hexagonal Zr5Sb3N (space group P63/mcm)
functional: r²SCAN
modulus of rigidity (G): 66 GPa
E-modulus: 169 GPa

tetragonal Y2VO4(PO4) (space group I-4m2)
functional: r²SCAN
modulus of rigidity (G): 57 GPa
E-modulus: 150 GPa